hexagonal La2O3, complex of an O vacancy defect and an O vacancy defect, charge -2, spin 1, on the O site with 6 La at a mean 2.73 Å and the O site with 4 La at a mean 2.39 Å, about Cs symmetry, nucleus: La with 6 O at 2.35 to 2.77 Å, 3.74 Å from the atom with the most spin by PBEsol on HSE06 geometries (remark: hardly checked against measurements for such a metal; the orbital term is left out, and may be large; the isotropic part lacks core polarization) => isotropic ¹³⁹La hyperfine coupling a 45.9 MHz, axial ¹³⁹La hyperfine coupling b (A∥ = a + 2b) 5.98 MHz